Simulation summary

- Sn2C11Si (R3m): DFT-PBEsol (remark: doubtful) density of states within about 0.4 eV of the Fermi level 0.074 states/eV per atom
- SnGeSeTe (R-3m), ordered, space group R-3m, 38% unlike pairs: DFT-PBEsol density of states within about 0.4 eV of the Fermi level 0.107 states/eV per atom, energy relative to the R-3m order with 25% unlike pairs -0.065 meV/atom
- LuScSe2 (P-3m1): DFT-HSE06 density of states within about 0.4 eV of the Fermi level 0.303 states/eV per atom
- Cd6Se5Te (P-3m1): DFT-PBEsol density of states within about 0.4 eV of the Fermi level 0.237 states/eV per atom
- BiSb3S3 (R-3m): DFT-r2SCAN density of states within about 0.4 eV of the Fermi level 0.084 states/eV per atom
- WNb3S7Te (Pm), (001)-plane biaxial strain: -2.4%: r²SCAN+rVV10 density of states within about 0.4 eV of the Fermi level 0.588 states/eV per atom, energy relative to the unstrained cell 18.89 meV/atom, mean in-plane stress, positive in tension -6.248 GPa
- TaRuP (Pnma): AM05 density of states within about 0.4 eV of the Fermi level 0.356 states/eV per atom
- SnSi2 (Pmna), under uniaxial strain of +1% in the [010] direction: DFT-HSE06 density of states within about 0.4 eV of the Fermi level 0.083 states/eV per atom
- La2AgSb2O (C2/m): EV93 density of states within about 0.4 eV of the Fermi level 0.157 states/eV per atom
- Sr3Ta2TiO9 (P-3m1), -2.4% uniaxial strain along [11-20], other dimensions held: DFT-r2SCAN density of states within about 0.4 eV of the Fermi level 0.221 states/eV per atom, energy relative to the unstrained cell 7.586 meV/atom, uniaxial stress, positive in tension -8.163 GPa
- Cr3WB4 (Pc), (001)-plane biaxial strain: +2.4%: r²SCAN+rVV10 density of states within about 0.4 eV of the Fermi level 0.569 states/eV per atom
- Y4FeNi3 (I4/mmm): mBEEF density of states within about 0.4 eV of the Fermi level 0.695 states/eV per atom
- PdTa2O6 (Cmmm): DFT-r2SCAN density of states within about 0.4 eV of the Fermi level 0.404 states/eV per atom, energy relative to the P42/mnm order 43.88 meV/atom
- Cu4NiSi2S7 (C2): DFT-r2SCAN density of states within about 0.4 eV of the Fermi level 0.328 states/eV per atom, spin polarisation near the Fermi level -20.26 %, largest spin moment on one atom 1.213 μB
- C3H6N10Te3 (P1), at 2 GPa: DFT-r2SCAN density of states within about 0.4 eV of the Fermi level 0.130 states/eV per atom
- Hf5CrMn6 (Immm): DFT-r2SCAN (remark: doubtful) density of states within about 0.4 eV of the Fermi level 0.789 states/eV per atom, spin polarisation near the Fermi level -26.48 %, largest spin moment on one atom 3.597 μB